At the DFT-r2SCAN level, rhombohedral Rb3Ba7Ni5Ir5O30 (R3m) shows an elastic shear modulus of 54 GPa and a Young's modulus of 139 GPa.
At the DFT-r2SCAN level, tetragonal MnAl3 (P42/mnm) shows an elastic shear modulus of 70 GPa and a Young's modulus of 168 GPa.
At the DFT-r2SCAN level, wurtzite beryllium monosulfide shows an elastic shear modulus of 69 GPa and a Young's modulus of 167 GPa.
At the MS2 level, orthorhombic Y3Cu4 (Immm) shows an elastic shear modulus of 18 GPa and a Young's modulus of 51 GPa.
According to DFT-PBEsol, Sc3Nb4FeC8 (R-3m) has an elastic shear modulus of 175 GPa and a Young's modulus of 424 GPa.
According to DFT-r2SCAN, hexagonal Ni12Ga7GeAs4 (P-6m2) has an elastic shear modulus of 63 GPa and a Young's modulus of 164 GPa.
According to DFT-r2SCAN, tetragonal Nb3Ru (P4/mmm) has an elastic shear modulus of 84 GPa and a Young's modulus of 222 GPa.
According to DFT-r2SCAN, tetragonal LiMn4Ru2Pt4Cu (P4/mmm) has an elastic shear modulus of 76 GPa and a Young's modulus of 198 GPa.
According to DFT-r2SCAN, tetragonal dithorium triselenide (P42/nmc) has an elastic shear modulus of 39 GPa and a Young's modulus of 102 GPa.
According to DFT-r2SCAN, monoclinic Sc2NiCu (P21/m) has an elastic shear modulus of 31 GPa and a Young's modulus of 85 GPa.
At the DFT-r2SCAN level, monoclinic Na2NiTi6N9 (C2/m) shows an elastic shear modulus of 86 GPa and a Young's modulus of 223 GPa.
At the DFT-r2SCAN level, Li7SbSe2 (I4/mmm) shows an elastic shear modulus of 29 GPa and a Young's modulus of 67 GPa.
At the DFT-r2SCAN level, Li4IrO4 (P2/c) shows an elastic shear modulus of 35 GPa and a Young's modulus of 93 GPa.
According to r2SCAN+U, orthorhombic MgNiO2 (Pnnm) has an elastic shear modulus of 108 GPa and a Young's modulus of 272 GPa.
At the r2SCAN+rVV10 level, orthorhombic CuMnCrO4 (Imma) shows an elastic shear modulus of 66 GPa and a Young's modulus of 177 GPa.
At the DFT-r2SCAN level, hexagonal LaPd3 (P63/mmc) shows an elastic shear modulus of 33 GPa and a Young's modulus of 89 GPa.
According to r2SCAN+U, hexagonal CoFe4In3O12 (P63/mmc) has an elastic shear modulus of 62 GPa and a Young's modulus of 167 GPa.
According to DFT-r2SCAN, hexagonal W2Mo2Mn3 (P6/mmm) has an elastic shear modulus of 120 GPa and a Young's modulus of 299 GPa.
According to DFT-r2SCAN, orthorhombic magnesium scandium sulfide (Cmcm) has an elastic shear modulus of 25 GPa and a Young's modulus of 67 GPa.
According to r2SCAN+U, tetragonal NbMoO4 (I41md) has an elastic shear modulus of 82 GPa and a Young's modulus of 219 GPa.
According to DFT-r2SCAN, Lu2RuCd (Pm-3m) has an elastic shear modulus of 40 GPa and a Young's modulus of 106 GPa.
At the DFT-r2SCAN level, V7CrGa4N4 (P-3m1) shows an elastic shear modulus of 114 GPa and a Young's modulus of 279 GPa.
According to DFT-r2SCAN, orthorhombic Zr2MnB6 (Pbam) has an elastic shear modulus of 210 GPa and a Young's modulus of 473 GPa.
According to DFT-r2SCAN, orthorhombic Be4NiO5 (Pmn21) has an elastic shear modulus of 136 GPa and a Young's modulus of 338 GPa.
According to DFT-r2SCAN, orthorhombic Rh5Sn3 (Pbam) has an elastic shear modulus of 62 GPa and a Young's modulus of 168 GPa.
At the r2SCAN+U level, orthorhombic vanadium(IV) oxide (Pmn21) shows an elastic shear modulus of 96 GPa and a Young's modulus of 253 GPa.
At the r2SCAN+U level, NiCr2O4 (Imma) shows an elastic shear modulus of 65 GPa and a Young's modulus of 175 GPa.
According to DFT-r2SCAN, tau-manganese aluminum (P4/mmm) has an elastic shear modulus of 83 GPa and a Young's modulus of 193 GPa.
At the DFT-r2SCAN level, hexagonal YMn3Au2 (P6/mmm) shows an elastic shear modulus of 48 GPa and a Young's modulus of 123 GPa.
At the r2SCAN+U level, Ca3CuFe2O7 (Pmc21) shows an elastic shear modulus of 55 GPa and a Young's modulus of 144 GPa.
According to DFT-r2SCAN, rhombohedral Mn2Co4AlSi (R-3m) has an elastic shear modulus of 128 GPa and a Young's modulus of 321 GPa.
According to r2SCAN+rVV10, hexagonal BaAgSb (P-62m) has an elastic shear modulus of 20 GPa and a Young's modulus of 52 GPa.